Calculated properties

DFT-PBEsol gives the (1 1 0) surface plane of Pt2Pd intermetallic in I4/mmm (5.9 Å slab) a workfunction of 5.57 eV.

DD-RSH-CAM gives a P(O) center (site 3 of 3) in barium silver gold oxide Ba4AgAuO6 in Cmcm (1-in-12 replacement) (remark: doubtful) a calculated largest Eg near the Fermi energy of 1.706 eV, a M_tot per cell of 0.000 μB and a largest on-site spin moment of 0.001 μB.

vdW-DF2 predicts that La6RuSn2 intermetallic in P-62m has a calculated bandgap energy of 0.00 eV.

PET-OMat-S (machine-learned potential) gives a Pb(Sn) center (next to 4 Si) in Sn3Ge3Si2 in Pmm2 (1-in-12 replacement) a substitutional energy of 0.63 eV.